Computed values

[r2SCAN+rVV10] a-Si3N4 with 4.3 NH2/nm² and 4.3 NH/nm², HfCl4 adsorbed on a full inhibitor layer of dichlorodimethylsilane (bound by SiMe2Cl2 + H* → SiC2H6Cl* + HCl; 2.6 per nm²), 1.16 nm² cell (remark: one patch of a glass that a learned potential made; the slab has a lower form): minimum interatomic distance between Hf of the adsorbed molecule and Cl of the inhibitor layer = 2.82 Å, height of the precursor's Hf relative to the undisturbed layer's topmost non-H atom = 1.5 Å, total Bader charge of the adsorbed molecule = -0.08 e